First-principles data

Ta$_{3}$Ru$_{8}$Al$_{3}$Sn$_{2}$(11-20) surface in R-3m, rhombohedral
functional: r²SCAN+rVV10
work function Φ: 4.68 eV

Sr$_{7}$Mg$_{2}$Sb$_{2}$Te$_{6}$ in P-3m1, trigonal
functional: r²SCAN+rVV10
compression modulus: 38 GPa

HfVTe$_{4}$ in P2/m, monoclinic
functional: r²SCAN+rVV10
ΔH$_{f}$: -0.70 eV atom⁻¹

Li2ZnGaAlS5 in P21, P on S's site
functional: r²SCAN+rVV10, against HSE06's band edges
deepest defect level measured from the nearest band edge: 1.71 eV
donor energy level below the bottom of the conduction band: 3.65 eV
acceptor level above the VBM: 1.71 eV
classical capture barrier height in the configuration coordinate diagram: 1.53 eV
acceptor-related photoluminescence band maximum ħω_max: 1.84 eV

Ti$_{4}$N$_{5}$H(130) surface in I4, tetragonal
functional: r2SCAN meta-GGA
surface formation energy: 1.34 J/m^2

Ba$_{2}$Ga in Pnma, orthorhombic
functional: r²SCAN+rVV10
remark: the magnetic order is undecided
magnetic moment per atom: 0.15 μB per atom

MgAlSbTe in Pmn21
functional: HSEsol
calculated lowest direct bandgap: 2.24 eV
calculated band gap with SOC: 2.05 eV
calculated density: 4.05 g/cm³
energy relative to competing phases: 47 meV atom⁻¹

β-indium monoselenide
functional: r²SCAN+rVV10
ΔH$_{f}$: -0.65 eV atom⁻¹
experiment: InSe (phase not stated): formation enthalpy = -28 kcal/mol (298 K)